Within DFT-r2SCAN, NaZr2F8 (C2/m) is found to have a maximum ρλ over the transport axes of 756 ×10⁻¹⁶ Ω m² and a degree of spin polarization of the current of 100 %.
Within DFT-r2SCAN, Ti$_{3}$NbGa$_{2}$ (No. 123) is found to have a maximum ρλ over the transport axes of 43.2 ×10⁻¹⁶ Ω m² and a degree of spin polarization of the current of -3 %.